DFT results

| compound | symmetry | system | theory | remark | result |
|---|---|---|---|---|---|
| VZr2S4Te2 | Cm | 2D sheet, 1 layer | r2SCAN+D3(BJ) | - | cleavage energy 0.28 J/m² |
| GaSi3C3N | Pm | V_Ga⁰, 32-atom cell | r2SCAN | - | average outward breathing displacement of the defect's nearest neighbours 0.144 Å; largest displacement of a host atom 0.171 Å |
| ZnNiPtTi | I-4m2 | Ta_Ti, 1 in 8 | HSEsol | - | DOS within ~0.4 eV of EF 0.521 states/eV per atom |
| CuAg2PSe4 | I-4 | - | r2SCAN+SOC | - | computed largest energy gap near the Fermi level 0.585 eV; computed occupied-unoccupied gap 0.585 eV |
| L10 AlTi | - | Ta_Ti, 1 in 16 | SOGGA | - | DOS within ~0.4 eV of EF 0.861 states/eV per atom |
| MoWSi2C4 | P3m1 | - | optB88-vdW | - | DOS within ~0.2 eV of EF 0.445 states/eV per atom |
| Al4Ru5Ta | P4/mmm | Al_Ta⁰, 40-atom cell, from the pure elements | r2SCAN | - | E_f -0.45 eV |
| TiNb2Sb | P42/mmc | neutral Sb-on-Ti antisite, 32-atom cell, from the pure elements | PBEsol | - | E_f 0.90 eV |
| BiSnAg2Au2(100) surface | I4mm | 6.2 Å film | PBEsol | - | computed bandgap 0.00 eV |
| Sn4Pt4Ba3 | I-42m | Ca_Ba, 1 in 9 | PBEsol | - | substitution energy 0.16 eV |
| MgAs2 | - | slab cut parallel to the (001) plane, about 8 Å thick, with Bi for the outermost As | HISS | - | computed bandgap 1.69 eV |
| VB2 | P-3m1 | Te_B, 1 in 36 | r2SCAN | - | DOS within ~0.4 eV of EF 0.451 states/eV per atom |
| InRhLa(10-10) surface | P-62m | 6.5 Å film | HSE06 | doubtful: it includes the strain energy of another functional's geometry | surface energy 1.06 J/m² |
| ZnAs2(001) surface | P2_1/c | 11.7 Å film | HSE06 | - | valence band maximum below the vacuum level 5.35 eV |
| Ta2TiGe6(001) surface | C222 | 13.5 Å film | r2SCAN | - | DOS within ~0.2 eV of EF 0.636 states/eV per atom |
| NiRu4Zr5(110) surface | P4/mmm | 9.1 Å film | HSE06 | - | work function 4.20 eV |